Crystal & Symmetry & System & Theory & Result \\
\hline
rhombohedral Ir4Rh (10-11) surface & R-3m & 4.7 Å film & DFT-HSE06 & workfunction 5.36 eV \\
tetragonal ZrIr2Ni & P4/mmm & Hf dopant on a Zr site, 25% Hf & LAK & near-Fermi-level density of states (DOS, window half-width ≈ 0.4 eV) 0.700 states/eV per atom \\
monoclinic Nb2SnTe6 & C2/m & - & r2SCAN+rVV10 & near-Fermi-level density of states (DOS, window half-width ≈ 0.4 eV) 0.515 states/eV per atom; G_H 18.02 GPa; Hill-averaged Young's modulus 45.59 GPa; Voigt-Reuss-Hill Poisson ratio ν_VRH 0.265 \\
orthorhombic NbRu5 (100) surface & Cmmm & 3.8 Å film & optB88-vdW & near-Fermi-level density of states (DOS, window half-width ≈ 0.2 eV) 1.611 states/eV per atom \\
cubic MgCd3S4 & P-43m & - & PBEsol0 & Debye temperature from elastic constants 246.7 K \\
trigonal InGa3As4 & P3m1 & neutral antisite In on the As sublattice (site 2 of 4), 32-atom cell & r2SCAN+D3(BJ) & calculated E_LUMO − E_HOMO 0.000 eV \\
orthorhombic Sn4Sb3Te & Cmmm & neutral Sb vacancy defect (site 1 of 2), 32-atom cell, from the pure elements & PET-MAD-S 1.6 (machine-learned potential) & formation energy E_f 0.86 eV \\
Al4PAs3 & R3m & neutral P-on-As antisite (site 1 of 3), 32-atom cell & DFT (LDA) & calculated largest energy gap near the Fermi level 1.263 eV; calculated E_LUMO − E_HOMO 1.263 eV \\